DFT results

KFe(HSO4)(SO4)·2H2O in P1 by r2SCAN+U -> volume per atom 11.0 Å³/atom
FeRh2Cu in P4/mmm by r²SCAN -> Fe 3d electron count per atom (filled states) 6.4, mean energy of the filled iron 3d states measured from the Fermi level -3.57 eV, Rh 4d electron count per atom (filled states) 8.4, mean energy of the filled rhodium 4d states measured from the Fermi level -2.52 eV, Cu 3d electron count per atom (filled states) 9.7, mean energy of the filled copper 3d states measured from the Fermi level -2.43 eV